First-principles data

C16H11NO2 (space group P-1, No. 2) | r2SCAN+rVV10 | dE_g/dP -133 meV/GPa | computed change in band gap per unit volumetric strain 1.66 eV | computed direct band gap deformation potential ∂Eg,dir/∂ln V 1.53 eV | bulk modulus of elasticity 12.4 GPa
C4H4BrCsN2O3 (space group P21/c) | r2SCAN+rVV10 | dE_g/dP -30.9 meV/GPa | computed change in band gap per unit volumetric strain 0.41 eV | computed direct band gap deformation potential ∂Eg,dir/∂ln V 0.33 eV | bulk modulus of elasticity 13.1 GPa